Simulation summary

Q: What does PBEsol give for ordered Mg0.8Zn0.2O (No. 166) (+0.8% equibiaxial strain in (0001))?
A: The E_strain is 1.250 meV atom⁻¹ and the mean in-plane normal stress in the tension-positive convention is 2.953 GPa.

Q: What does rev-vdW-DF2 give for CdI2-type silicon disulfide (shear strain of +3.6% between the [11-20] and [0001] directions)?
A: The E_strain is 0.761 meV atom⁻¹ and the shear stress τ is 0.368 GPa.

Task: estimate the LDA result for MgZn4SeTe4 (No. 44) (under uniaxial strain of +1.2% in the [001] direction).
Answer: E_strain 0.502 meV atom⁻¹ and applied uniaxial stress (σ > 0 for tension) 0.509 GPa

Q: What does PBEsol give for LiCa2PSe (P4/mmm) (-3% biaxial strain in the (001) plane)?
A: The E_strain is 20.35 meV atom⁻¹ and the mean in-plane normal stress in the tension-positive convention is -4.562 GPa.